compound, symmetry, system, functional, surface energy [J m⁻²]
Y5Ni10Al2, Cm, "(40-1) surface, no spin", r²SCAN, 1.56
LaNi2Zn3 (0001) surface, P6/mmm, spin polarization neglected, r²SCAN, 1.34
LaAlN2 (01-12) surface, P3121, -, r²SCAN, 1.69
Y5GaSiS3 (001) surface, Cm, -, r²SCAN, 0.96